formula	space group	experiment	functional	remark	result
Na2(N3)F	R-3m	-	r2SCAN	-	volumetric mass density 2.25 g cm⁻³; signed distance to the hull of all other phases (positive above) 17 meV per atom; E_coh per atom 3.95 eV atom⁻¹
SnNbSe2	P-6m2	-	r2SCAN	-	mean atomic volume 23.8 A^3/atom
MgO	-	density = 3.56 g/cm³ (periclase, synthetic)	r2SCAN+U	-	volumetric mass density 3.60 g cm⁻³
Eu2(OH)F3	Pmn21	-	r2SCAN	-	heat of formation -3.30 eV atom⁻¹
Mn4OF6	P42/nmc	-	r2SCAN+U	-	heat of formation -2.77 eV atom⁻¹
NiFeF6	P4/m	-	r2SCAN+U	-	max. atomic moment 4.01 μB; saturation magnetization 0.00 T; energy of the lowest non-ferromagnetic order relative to the ferromagnetic state -61 meV per magnetic atom
Li3Cr2O5	C2	-	r2SCAN+U	the magnetic order is undecided	net spin moment 0.50 μB per atom
Ti4MnBi2	I4/mcm	-	r2SCAN+rVV10	-	mean atomic volume 19.7 A^3/atom